DFT results

At the hybrid DFT (HSE06) level, the (100) surface of YHOSe [P21/m] (20.6 Å film) shows a film thickness measured between the outermost atomic centers of 19.16 Å and a shortest nearest-neighbor distance of 0.968 Å. At the DFT (r2SCAN) level, KRb₃Na₂Ir₂Br₁₂ [Cm, #8] (remark: doubtful: it includes the strain energy of another functional's geometry) shows an enthalpy of formation of -1.44 eV/atom. According to DFT (PBEsol), Cs₂BiF₆ [Fm3̄m, #225] has an enthalpy of formation of -2.44 eV/atom. At the DFT (PBEsol) level, a neutral uranium-on-gold antisite (UAu) in UAuCu₄ [F4̄3m, #216] (24-site supercell, all Δμ = 0 relative to the elemental phases) (remark: not the ground state) shows a defect formation energy of 1.04 eV.